First-principles data

Crystal, System, Method, Remark, Vertical charge transition level above the Al0.25Ga0.75N VBM (charge -2 → -1) [eV], Franck-Condon shift in the final state of the -2 → -1 charge transition [eV], Mass-weighted displacement ΔQ between charge states -1 and -2 [amu^½ Å]
Ga on Al's site near the interface of Al2O3 on Al0.25Ga0.75N(0001), "4.8 Å into the amorphous Al2O3 from interface 1, the Ga face, (0001), of Al0.25Ga0.75N against Al2O3, at a site bonded to 4 O", HSE06, one site in one model; a metastable level; this method missed its lab check; includes rebonding, 1.63, 1.77, 13.5